Y-Cu-In compound Y₃Cu₂In₃ in P6̄2m, (101̄0)-oriented surface, slab thickness = 19.4 Å / r2SCAN meta-GGA / WF 3.44 eV
TiIr8 in I4/mmm, (110) surface, 17.2 Å film / r2SCAN meta-GGA / WF 5.26 eV
Sr-In compound SrIn₅ in Cmmm, (100)-oriented surface, slab thickness = 7.0 Å / r2SCAN meta-GGA / WF 3.54 eV
V-W-Ru compound V₄WRu in Cmmm, (100)-oriented surface, slab thickness = 10.5 Å / r2SCAN meta-GGA / WF 4.72 eV
V-Cu-Ga compound V₂CuGa in P2₁/m, (010)-oriented surface, slab thickness = 9.4 Å / r2SCAN meta-GGA / WF 3.94 eV
Mg-Sc-Ir-Ga compound MgScIr₂Ga₂, (112̄0)-cut slab, about 9 Å thick, with indium in place of the outermost gallium / DFT (PBEsol) / WF 4.24 eV
Hf-Pd-Cu compound HfPd₂Cu in P4/mmm, (110)-oriented surface, slab thickness = 9.4 Å / r2SCAN meta-GGA / WF 4.35 eV
TeSe (010) surface in P2₁2₁2₁, slab thickness = 16.4 Å / PBEsol+D3(BJ) / WF 4.68 eV
lanthanum nickel germanide LaNiGe in P4/nmm, (100)-oriented surface, slab thickness = 8.4 Å / r2SCAN meta-GGA / WF 2.78 eV
Pd-Sn compound PdSn in P6₃/mmc, (101̄0)-oriented surface, slab thickness = 10.6 Å / optB88-vdW / WF 4.48 eV
Au-Cu compound AuCu in R3̄m, (101̄0)-oriented surface, slab thickness = 12.2 Å / r2SCAN meta-GGA / WF 4.85 eV
Sc-Cu-Al compound Sc₃Cu₂Al in P4/mmm, (101)-oriented surface, slab thickness = 6.1 Å / r2SCAN meta-GGA / WF 3.67 eV